When IrCdRbI2Br2Cl2 [P1, No. 1] is calculated with r²SCAN+D3(BJ)-ATM+SOC, the energy of mixing from RbCdIrBr4Cl2 and RbCdIrI4Cl2 in the C2 structure is -6.742 meV/atom.